* β-Si3N4(0001) with 6.0 NH2 and 6.0 NH per nm², reaction Ga-N-H* + TiCl4 → Ga-N-TiCl3* + HCl (next cycle's ligand exchange; following N-H* + GaMe3 → N-GaMe2* + CH4 and then N-GaMe2* + NH3 → N-GaMe(NH2)* + CH4 and then N-GaMe(NH2)* + NH3 → N-Ga(NH2)2* + CH4; the grafted Ga is bonded to one N and one NH2 of the surface), 1.50 nm² cell: HSE06-D3(BJ)//r²SCAN+rVV10 with a ωB97M-V cluster correction (remark: not checked against measurements) adsorption energy before reaction (negative if bound) -2.20 eV, reaction energy (from the separated reactants to the separated products) -0.33 eV, reaction energy (from the separated reactants to the adsorbed products, before desorption) -1.32 eV, desorption energy of the gaseous product 1.00 eV
* a-SiO₂ with a free-OH surface coverage of 1.4 groups/nm², etch step (*O)3SiF + H2O(g) → (*O)2SiF(OH) + *OH (H2O breaking the Si-O back bond), 1.45 nm² slab cell, reaction at the Si with starting bonds of 1.58 Å to F and 1.63, 1.63 and 1.65 Å to O, of which the 1.65 Å one is cleaved: HSE06-D3(BJ)//r²SCAN+rVV10 (remark: not checked against measurements; one patch of a glass that a learned potential made; one site of one small amorphous model; the surface is metastable, as it has a lower form) adsorption energy before reaction (negative if bound) -0.84 eV, reaction energy (from the separated reactants to the product) -1.82 eV
* F-terminated Ge(110) (one F per surface Ge atom), etch step (*Ge)(*GeF)GeF2 + HF(g) → (*Ge)GeF3 + *GeHF (HF breaking the Ge-Ge chain bond; once the site has reacted with 1 F2), simulation box with 1.36 nm² in-plane area: rev-vdW-DF2//r²SCAN+rVV10 (remark: not checked against measurements) adsorption energy before reaction (negative if bound) -0.38 eV, reaction energy (from the separated reactants to the product) -0.27 eV
* Si(100)-(2×1) with H-Si-Si-H surface dimers, reaction Si-H* + Ni(iPr-amd)2 → Si-Ni(iPr-amd)* + HiPr-amd (ligand exchange on a hydrogen-ended surface; iPr-amd = N,N'-diisopropylacetamidinato), slab model with a 1.18 nm² lateral cell: HSE06-D3(BJ)//r²SCAN+rVV10 (remark: not checked against measurements) adsorption energy before reaction (negative if bound) -1.06 eV, reaction energy (from the separated reactants to the separated products) -0.12 eV, reaction energy (from the separated reactants to the separated products, at the best site found) -0.25 eV, reaction energy (from the separated reactants to the adsorbed products, before desorption) -1.37 eV, desorption energy of the gaseous product 1.26 eV